HSE06 hybrid DFT gives ordered Mg0.8Cd0.2Te in R3m a calculated electronic band gap of 2.53 eV.
HSE06 hybrid DFT gives MgYPt2(110) surface in P4/mmm (9.8 Å thick) a calculated electronic band gap of 0.00 eV.